Simulation summary

| Crystal | Symmetry | Theory | Effective mass of electrons [m₀] |
|---|---|---|---|
| C10H14N4O4S | Fdd2 | r²SCAN+rVV10 | 8.30 |